Computed values

Task: estimate the r2SCAN meta-GGA result for monoclinic Ag2Al2SeS3 in C2, #5 (temperature: 300, carriers: holes, doping: 19).
Answer: effective phonon energy for polar optical scattering 36 meV and longitudinal modulus M passed to AMSET 92 GPa